Simulation summary

r²SCAN run on tetragonal Y2Rh4Zn2B in I4/mmm finished: mean atoms-in-molecules (AIM) charge on Y = 1.71 e, mean atoms-in-molecules (AIM) charge on Rh = -0.89 e, mean atoms-in-molecules (AIM) charge on Zn = 0.15 e, mean atoms-in-molecules (AIM) charge on B = -0.15 e
r²SCAN run on orthorhombic LaRhAs2 in Cmcm finished: plasma frequency = 3.97 eV, Fermi velocity vF (rms) = 6.38 ×10⁵ m/s, ρλ = 21.3 ×10⁻¹⁶ Ω m², ωp,min = 2.27 eV, maximum plasma frequency = 4.95 eV, resistivity × MFP along the best axis = 15.6 ×10⁻¹⁶ Ω m²